DFT results

Within HSE06-D3(BJ)//r²SCAN+rVV10, the reaction Al* + 3 CF3COOH(g) → Al vacancy holding 3 H + Al(CF3COO)3(g) at a top Al atom (originally bonded to 3 O) on bare amorphous Al2O3 (1.11 nm² cell) (remark: r2SCAN+rVV10 missed its lab check on which materials etch; one patch of a glass that a learned potential made) is found to have an overall reaction energy per atom removed of -2.50 eV. The reaction Al* + 3 F* + Zn(C2H5)2(g) → Al vacancy + AlF2(C2H5)(g) + ZnF(C2H5)(g) at a top Al atom (originally bonded to 5 F) on α-AlF3(01-12), five-coordinated site (1.92 nm² cell) was studied in rev-vdW-DF2//r²SCAN+rVV10 (remark: r2SCAN+rVV10 missed its lab check on which materials etch), where its overall reaction energy per atom removed equals 5.25 eV. Within HSE06-D3(BJ)//r²SCAN+rVV10, the reaction Zr* + 4 F* + 3 SiCl4(g) → Zr vacancy + ZrFCl3(g) + 3 SiFCl3(g) at a top Zr atom (originally bonded to 6 F) on β-ZrF4(-111) surface (1.80 nm² cell) (remark: r2SCAN+rVV10 missed its lab check on which materials etch) is found to have an overall reaction energy per atom removed of 1.54 eV. Within ωB97M-V//r²SCAN+rVV10, the reaction Hf* + 4 F* + 3 SiI4(g) → Hf vacancy + HfFI3(g) + 3 SiFI3(g) at a top Hf atom (originally bonded to 6 F) on HfF4(100) (1.52 nm² cell) (remark: r2SCAN+rVV10 missed its lab check on which materials etch) is found to have an overall reaction energy per atom removed of 2.97 eV.